{"compound": "Al7BN8", "space_group": "Cm", "system": "Si on N's site, an ordered alloy, on the 2a site with 1 B + 3 Al neighbours at a mean 1.83 Å, in the growth that favours it most, with chemical potentials relative to the elements of 0 eV for Si and -2.69 eV for N", "method": "r2SCAN with HSE06 band edges", "remark": "the host itself is unstable; the chemical potentials are unsure; not checked against measurements", "energy of formation for net charge +2 with the electron chemical potential at the VBM [eV]": 0.82, "energy of formation for net charge +1 with the electron chemical potential at the VBM [eV]": 3.16, "energy of formation for net charge 0 with the electron chemical potential at the VBM [eV]": 5.61, "energy of formation for net charge -1 with the electron chemical potential at the VBM [eV]": 8.86}
{"compound": "Al(N(CH3)2)2(MeCp) adsorbed on Al-terminated D023-ZrAl3(110)", "method": "detailed balance with unit sticking on r2SCAN+rVV10//rev-vdW-DF2", "remark": "the same calculation in rev-vdW-DF2 missed its lab check on binding energies", "log₁₀ of the desorption rate coefficient in s⁻¹ at 200 °C": -11.9, "log₁₀ of the desorption rate coefficient in s⁻¹ at 300 °C": -6.1, "log₁₀ of the desorption rate coefficient in s⁻¹ at 400 °C": -2.1}
{"compound": "gas-phase dissociative electron attachment e⁻ + GeH3(hmds) → GeH2(hmds) + H⁻", "system": "hmds: bis(trimethylsilyl)amido", "method": "B2GP-PLYP-D3(BJ)//ωB97X-D3(BJ)", "remark": "not checked against measurements", "thermodynamic threshold energy at 0 K [eV]": 2.89}
{"compound": "aqueous cleavage of the Si-O bond of Si-OH at a corner of the cube Si8O12, whose other corners bear H (a cluster model of SiO2) by H3PO4", "system": "3 additional explicit H₂O, etchant at 1 mol L⁻¹, associative reaction path", "method": "ωB97M-V/C-PCM//B3LYP-D4", "remark": "this method missed its lab check; a structure keeps a stray imaginary mode; the vibrations don't confirm a saddle", "overall free-energy barrier ΔG‡ (25 °C, largest climb from the reactants or any earlier minimum) [kJ mol⁻¹]": 84.3, "base-10 logarithm of the per-bond Eyring rate in s⁻¹ at 25 °C and an etchant concentration of 1 mol L⁻¹": -2.0}
{"compound": "interstitial H close to the interface of Al2O3 on the As-terminated (001) surface of GaAs", "system": "in GaAs, 1.0 Å from interface 2 (lower As-terminated GaAs(001) face/Al2O3), bonded to 1 As for q = +1 and 1 As for q = -1", "method": "HISS", "remark": "one site in one model; the same calculation in HSE06 missed its lab check", "effective Hubbard correlation energy U of the defect at charge 0 [eV]": -0.48}
{"compound": "Sn_3 supported on Si(100)(2×1)-H, two H per dimer (one on each dimer atom)", "system": "lowest-energy geometry found, no chemical reaction with the support", "method": "GGA-PBEsol", "remark": "the same calculation in r2SCAN+rVV10 missed its lab check; rests on an intact structure that is metastable against reacting with the surface; the program warned about an electronic state; the heaped form may be barely stable, or a saddle", "cohesive energy per atom of the adsorbed cluster, including its bonding to the surface, vs. free atoms (positive = bound) [eV]": 2.38}
{"compound": "amorphous SiO2 capped with amorphous Hf0.5Zr0.5O2", "system": "O atom (bonded to 1 H at 0.96 Å, 1 Si at 1.68 Å and 1 Hf at 2.24 Å; bonded to the added H; 1.6 Å into the amorphous SiO2 from the interface) at interstitial H (charge +1; 2.0 Å into the amorphous SiO2 from the interface) in a stack", "method": "PBEsol ΔSCF on HSE06 geometries", "remark": "atoms' shifts narrowly missed their lab check; one small model of the interface; includes this model's interface dipole; not converged with the cell's size", "ΔEB(O 1s) referenced to the average line position inside the a-Hf0.5Zr0.5O2 layer without the defect [eV]": 3.56, "O 1s initial-state shift with respect to the average binding energy in the interior of the amorphous Hf0.5Zr0.5O2 without the defect [eV]": 1.83}
{"compound": "(10-10) surface of AlN with one NH2 group on each outermost aluminum atom and one hydrogen atom on each outermost nitrogen atom", "system": "reaction N-AlMe(OiPr)* + NH2 → N-Al(OiPr)(CH2)* + NH3 (hydrogen abstraction by a radical; following N-H* + AlMe2(OiPr) → N-AlMe(OiPr)* + CH4; the grafted Al is bonded to one N and one NH2 of the surface), cell area 0.93 nm²", "method": "r2SCAN+rVV10", "zero-point energy correction to the activation barrier from the adsorbed state [eV]": -0.12, "ZPE(adsorbed pre-reaction complex) − ZPE(separated reactants) [eV]": 0.10}
{"compound": "β-ZrF4(100) with one additional formula unit of ZrF4", "system": "reaction Zr* + 4 F* + 2 HI(g) → ZrF2I2(g) + 2 HF(g) at the added Zr atom (originally bonded to 6 F), 1.54 nm² supercell", "method": "ωB97M-V//r2SCAN+rVV10", "remark": "r2SCAN+rVV10 missed its lab check on which materials etch", "total reaction energy per atom removed [eV]": 2.76}
{"compound": "O-deficient site (V_O) with 2 H added, close to the a-HfO2/a-InGa3Zn2O8 interface", "system": "distance from interface 1 into the amorphous InGa3Zn2O8: 0.7 Å", "method": "TASK", "remark": "one site in one model; a metastable level in HSE06; the glass itself may hold the carrier; the passivant doesn't stay bonded at the defect; the same calculation in HSE06 missed its lab check", "thermodynamic charge-state transition energy (+3/+2) measured from the valence band top of amorphous InGa3Zn2O8 [eV]": 0.66}
{"compound": "HCHO* → HCO* + H* on Si/Ti-terminated Ti5Si3(0001)", "method": "harmonic transition-state theory on rev-vdW-DF2", "remark": "this method missed its lab check on barriers; the program warned about an electronic state", "log10 k_fwd (s⁻¹) at 200 °C": 6.0, "log10 k_fwd (s⁻¹) at 300 °C": 7.2, "log10 k_fwd (s⁻¹) at 400 °C": 8.1, "log10 of the site-normalized backward rate constant in s⁻¹ at unit coverages, 300 °C": -4.0, "log10 of the reaction probability per incident gas molecule at 300 °C": 0.0}
{"compound": "bare monoclinic HfO2 (-111) slab", "system": "band of the antisymmetric C-H stretch of CH3 bonded to N (the 2nd highest in wavenumber of 3 such; 2 modes per cell) at the reacting site after the step SiMe2(NMe2)2 → SiMe2(NMe2)* + NMe2*, 1.3 nm² surface cell", "method": "GGA-PBEsol", "remark": "not checked against measurements; the product may have lower forms; rough, from few k-points", "infrared intensity per cell, sum of the two in-plane polarizations [km/mol]": 67}
{"compound": "the aqueous equilibrium [Cd(CH2N5)(H2O)5]⁺ ⇌ [Cd(CH2N5)(OH)(H2O)4] + H⁺", "system": "ligand, in any protonation state: 5-aminotetrazolate", "method": "r2SCAN-D4/SMD//B3LYP-D4 with no outer waters and a literature proton hydration energy", "remark": "the same calculation in ωB97M-V/SMD missed its lab check; the method's mean absolute error on like measurements is 4.0 log units", "acidity constant pK_a at 25 °C": 9.7}
{"compound": "amorphous 5:1:6 indium-gallium-zinc oxide", "system": "O atom (bonded to 1 In, 1 Ga and 2 Zn; 2.99 Å from the defect) at an O vacancy (charge +2; the missing O was bonded to 1 In, 1 Ga and 2 Zn; nearest metals Zn at 1.9 Å, Zn at 2.2 Å, Ga at 2.4 Å, In at 2.6 Å and Zn at 3.1 Å)", "method": "HSE06 on r2SCAN geometries", "remark": "such values missed their lab check; a learned potential made the glass", "oxygen-17 quadrupolar coupling C_Q [MHz]": -1.89}
{"compound": "unpassivated GaP(110) surface", "system": "etch step CHF3(g) → CHF2 (on 1 P) + F (on 1 Ga) (CHF3 breaking its C-F bond), 1.25 nm² supercell", "method": "transition-state theory on HSE06-D3(BJ)//r2SCAN+rVV10", "remark": "not checked against measurements", "log10 of the rate per vacant site in s⁻¹ for barrier crossing from the gas phase, 1 Torr and 25 °C": -18.7, "log10 of the rate per vacant site in s⁻¹ for barrier crossing from the gas phase, 1 Torr and 250 °C": -10.0, "log10 of the rate per vacant site in s⁻¹ for barrier crossing from the gas phase, 1 Torr and 600 °C": -5.1, "log10 of the rate constant (s⁻¹) from the adsorbed state at 25 °C": -12.6, "log10 of the rate constant (s⁻¹) from the adsorbed state at 250 °C": -2.3, "log10 of the rate constant (s⁻¹) from the adsorbed state at 600 °C": 3.2}
{"compound": "amorphous In-Zn-O with In:Zn = 2:1", "system": "In atom (bonded to 5 O; to 6 O without the defect; 2.96 Å from the defect) at interstitial H (charge +1; as a hydroxyl; nearest metals Zn at 2.5 Å, In at 2.6 Å, In at 2.6 Å, Zn at 2.7 Å and In at 2.8 Å)", "method": "HSE06 on r2SCAN geometries", "remark": "such values missed their lab check, which had only other elements; a learned potential made the glass", "¹¹⁵In quadrupolar coupling constant C_Q [MHz]": 279}
{"compound": "gaseous ScH(NEtMe)2⁺", "system": "doublet, rearranged, cation of: bis(ethylmethylamido)hydridoscandium", "method": "ωB97X-D3(BJ)", "charge on the Sc atom from Hirshfeld population analysis (HPA) [e]": 0.65, "unpaired spin population on scandium from Hirshfeld analysis": 0.03}
{"compound": "O vacancy with added 2 H near the interface of Hf0.5Zr0.5O2/SiO2 on Si(001)", "system": "0.1 Å on the Hf0.5Zr0.5O2 side of interface 2, the first interface of SiO2 with Hf0.5Zr0.5O2", "method": "TASK", "remark": "one site in one model; shallow levels aren't counted; includes a wider rearrangement of the stack", "charge state of lowest formation energy over the whole Si band gap [e]": 0.00}
{"compound": "Al_6 adsorbed on pristine rutile TiO2(110)", "system": "unreacted with the surface", "method": "rev-vdW-DF2", "remark": "the same calculation in r2SCAN+rVV10 missed its lab check; a much lower form counts as reacted only by a slightly stretched bond; rests on an intact structure that is metastable against reacting with the surface; depends on the slab's thickness; the flat form isn't level", "energy difference between heaped or upright and flat-lying structures (former minus latter) [eV]": -1.52}
{"compound": "NH2 on Ru(0001) with 3.1 Me-amd nm⁻² preadsorbed", "system": "1.59 nm² cell, Me-amd: N,N'-dimethylacetamidinate", "method": "rev-vdW-DF2", "closest N(ads)–Ru(surf) contact [Å]": 2.12, "d_max(N-H) within the adsorbate [Å]": 1.03}
{"compound": "Ta2N", "space_group": "P-31m", "system": "S trapped at a vacancy of N, the lowest of the inequivalent N sites, S next to 6 Ta", "method": "r²SCAN", "lowest of the three local vibrational mode energies of S (host atoms fixed) [meV]": 56, "energy quantum of the second-highest of the three localised sulfur vibrations with the host held fixed [meV]": 56, "highest vibrational mode energy ħω of S (host atoms fixed) [meV]": 57}
{"compound": "missing oxygen atom in amorphous Ga-Sn-Zn oxide with Ga, Sn and Zn in the atomic ratio 1:2:4", "system": "EF at the CBM, referenced to ½O2", "method": "DD-PBE0", "remark": "a learned potential made the glass; not checked against measurements", "std. dev. of formation energy over sites, q = +2 [eV]": 0.89}
{"compound": "reaction CoH(PF3)4(g) + 2 SiH3N(CH3)2(g) → CoSi2(s) + 2 HN(CH3)2(g) + 4 PF3(g) + 5/2 H2(g)", "method": "RPBE//rev-vdW-DF2", "remark": "this method missed its lab check, putting depositions too far uphill", "reaction energy from total electronic energies [eV]": 0.30, "reaction free energy ΔG(T = 200 °C, pi = 1 bar for each gas) [eV]": -3.55, "reaction free energy ΔG(T = 300 °C, pi = 1 bar for each gas) [eV]": -4.30, "reaction free energy ΔG(T = 400 °C, pi = 1 bar for each gas) [eV]": -5.04}
{"compound": "gas-phase proton-transfer reaction Ta(CH3)3Cl2 + CH3SH → Ta(CH3S)(CH3)3Cl + HCl", "method": "ωB97X-D3(BJ)", "reaction entropy change ΔS at 298 K and a pressure of 1 bar [J/(mol K)]": -14.7, "vibrational zero-point term in ΔrH [kJ mol⁻¹]": -3.4}
{"compound": "silica", "system": "lattice O atom given an initial recoil energy, 180-atom α-quartz-type supercell at 0 K, 51.4 eV transferred to a primary knock-on atom with 2 bonded Si neighbors, impulse approx. 3° from a PKA→Si bond vector and 3° from the direction toward a bonded neighbor, polar angle 71° from c, Si atom at forward distance 1.6 Å and perpendicular distance 0.1 Å, individual trajectory", "method": "r2SCAN molecular dynamics", "remark": "the pseudopotentials are a few % off in the closest collision", "E_pot(t = 313.14 fs) − E_pot(perfect crystal) [eV]": 28.93, "E_pot(t = 470.82 fs) − E_pot(perfect crystal) [eV]": 24.78, "E_pot(t = 702.04 fs) − E_pot(perfect crystal) [eV]": 21.00}
{"compound": "gaseous PH2(iPr)", "system": "name: isopropylphosphine", "method": "binary-encounter-Bethe (BEB) theory on G0W0 levels//ωB97X-D3(BJ)", "remark": "not checked against measurements", "Maxwellian electron-impact ionization rate coefficient at Te = 2 eV [m³/s]": 3.4e-16, "Maxwellian electron-impact ionization rate coefficient at Te = 3 eV [m³/s]": 2.8e-15, "Maxwellian electron-impact ionization rate coefficient at Te = 5 eV [m³/s]": 1.9e-14, "Maxwellian electron-impact ionization rate coefficient at Te = 10 eV [m³/s]": 9.7e-14}
{"compound": "amorphous Ga-Zn-O with Ga:Zn = 1:1", "system": "Ga atom (bonded to 5 O; 4.00 Å from the defect) at interstitial H (charge -1; as H on metal; nearest metals Zn at 1.6 Å, Ga at 2.1 Å, Ga at 2.4 Å, Zn at 3.0 Å and Zn at 3.1 Å)", "method": "HSE06 on r2SCAN geometries", "remark": "such values missed their lab check; a learned potential made the glass; usually not the lowest form at this charge", "⁷¹Ga quadrupole coupling constant (C_Q) [MHz]": -2.2}
{"compound": "gas-phase dissociative electron attachment e⁻ + InH(NMe3) → In(NMe3)⁻ (as loosely held pieces) + H", "method": "B2GP-PLYP-D3(BJ)//ωB97X-D3(BJ)", "remark": "not checked against measurements; another form is lower in this method", "thermodynamic threshold energy at 0 K [eV]": 2.59}
{"compound": "the aqueous cleavage of the Si-Si bond of SiH2(SiH3)-SiH3 (a cluster model of silicon) by OH⁻", "system": "no further explicit waters, etchant at 1 mol/L, associative path", "method": "LC-ωPBE-D3(BJ)/SMD//B3LYP-D4", "remark": "this method missed its lab check; the change with temperature is unreliable; with so few waters the barrier may be far off", "base-10 logarithm of the per-bond Eyring rate in s⁻¹ at 80 °C and an etchant concentration of 1 mol L⁻¹": 7.1}
{"compound": "isolated Co adatom on 2 ML of pseudomorphic Ag on Mo(110)", "method": "transition-state theory on PBEsol with r2SCAN+rVV10's prefactor", "remark": "not checked against measurements; the added element's arrangement is assumed", "single-path hopping rate in the second most favorable direction at 25 °C [s⁻¹]": 35000, "single-path hopping rate in the second most favorable direction at 100 °C [s⁻¹]": 1.4e+06, "single-path hopping rate in the second most favorable direction at 250 °C [s⁻¹]": 9.3e+07, "single-path hopping rate in the second most favorable direction at 400 °C [s⁻¹]": 9.5e+08}
{"compound": "the reaction H2O* → OH* + H* on Ir(211) precovered with 1.6 (Cp) per nm²", "system": "1.82 nm² cell", "method": "harmonic transition-state theory on rev-vdW-DF2", "remark": "this method missed its lab check on clean surfaces' barriers", "log10 k_fwd (s⁻¹) at 200 °C": 8.4, "log10 k_fwd (s⁻¹) at 300 °C": 9.1, "log10 k_fwd (s⁻¹) at 400 °C": 9.7, "log10 of the site-normalized backward rate constant in s⁻¹ at unit coverages, 300 °C": 2.9}
{"compound": "IGZO", "space_group": "P2/m, No. 10", "system": "F at an interstitial site, Ga and Zn ordered in rows, charge +2, spin 3/2, about Cs symmetry, nucleus: In with 6 O at 2.14 to 2.25 Å, 7.38 Å from the atom with the most spin, mean of 2 alike", "method": "DD-PBE0 on HSE06 geometries", "remark": "the isotropic part lacks core polarization", "indium-115 isotropic HFC constant [MHz]": -4.09, "¹¹⁵In dipolar hyperfine coupling T (A∥ = A_iso + 2T) [MHz]": 0.06}